Ti25Mo5N29 (P4/m); r2SCAN meta-GGA; calculated band gap 0.00 eV
BaGe4O9 (P-6c2); HSE06 hybrid DFT; calculated band gap 4.92 eV
HoInS4Tl2 (R-3m, No. 166); r2SCAN+rVV10 (remark: 4f levels left out); calculated band gap 1.31 eV
Mg2ZnO3 (Immm); r2SCAN+rVV10; calculated band gap 3.65 eV